At the r2SCAN level, Sc2PdAu (P4/mmm) shows a states at the Fermi level per eV per atom of its element (Sc 3d) of 0.75, a states at the Fermi level per eV per atom of its element (Pd 4d) of 0.21 and a states at the Fermi level per eV per atom of its element (Au 5d) of 0.10.